compound	symmetry	system	theory	remark	result
W2MoGe3Si3	Fmm2	aluminum atom occupying a silicon lattice site (AlSi) (next to 1 Ge, 4 Mo, 4 Si and 1 W), substitution level 1/12	r2SCAN	-	lattice parameter along the a axis 4.618 Å; b-axis lattice constant 4.617 Å; c lattice constant 24.11 Å; average distance from the impurity site to the 10 nearest atoms 2.654 Å; atomic volume change ΔΩ/Ω0 0.394 %
TaTiMo2Al12	I4/mmm	neutral Mo vacancy, 32-atom cell	r2SCAN	-	DOS within ~0.4 eV of EF 0.254 states/eV per atom
InAlAsSb	P3m1	neutral aluminum vacancy (VAl), 36-atom host supercell, chemical potentials taken from the elemental phases	PBEsol	doubtful	formation enthalpy 2.4 eV
CrP4(001) surface	C2/c	5.3 Å slab	HSE06	-	calculated bandgap energy 0.0 eV